Calculated properties

monoclinic MoSn2S6 (C2/m), freestanding sheet, 2 layers | vdW-DF | electronic density of states near the Fermi level (within about 0.2 eV) 0.279 states/eV per atom | largest local magnetic moment (spin contribution) 0.001 μ_B
orthorhombic BP (boron phosphide) (Imm2), neutral B-site vacancy, under -1.2% of biaxial strain in the (110) plane, 32-atom cell, B-rich | MACE-MPA-0 (machine-learned potential) | energy of formation 2.26 eV
orthorhombic Sb2Se3 (antimony triselenide) (Pnma), freestanding sheet, 2 layers | HSE06@PBE | calculated direct gap E_g,dir 1.348 eV [measured: bulk Sb2Se3 (orthorhombic, Pnma): smallest direct gap 1.17 eV (298 K)]
rhombohedral ScAl3O6 (R3), neutral Sc-site vacancy, 40-atom cell, from the pure elements | DFT-LDA (remark: doubtful: it includes the strain energy of another functional's geometry) | energy of formation 13.47 eV
tetragonal PdCu3 (P4/mmm), neutral antisite Pd on the Cu sublattice (site 2 of 2), under -2% of biaxial strain in the (001) plane, 32-atom cell, Pd-rich | SevenNet-0 (machine-learned potential) | energy of formation 0.15 eV
rhombohedral In2AlGaO6 (R3) | r²SCAN | formation energy -2.22 eV per atom
InN (F-43m) | AM05 | calculated energy of the lowest unoccupied state relative to the highest occupied state 0.000 eV
cubic ordered ZnSe0.75S0.25 (Pm-3m) | r2SCAN+rVV10 | electronic density of states near the Fermi level (within about 0.4 eV) 0.274 states/eV per atom
Pb2SnTiO6 (R3m), neutral Ti-on-Pb antisite (site 2 of 2), 30-atom cell, from the pure elements | rVV10 (remark: doubtful: it includes the strain energy of another functional's geometry) | energy of formation -0.14 eV
monoclinic TiNbAl6 (C2/m), (010) face, 9.6 Å film | GGA-PBEsol | work function Φ 4.13 eV
Cd2SeS (Pmn21), (100) surface, 6.4 Å film | GGA-PBE | conduction band minimum below the vacuum level 4.18 eV
hexagonal niobium disilicide, (0001) face, 6.6 Å film | GGA-PBEsol | average nearest-neighbour interatomic distance 2.578 Å | extent of the slab's atomic coordinates along the surface normal 4.452 Å | smallest interatomic separation 2.552 Å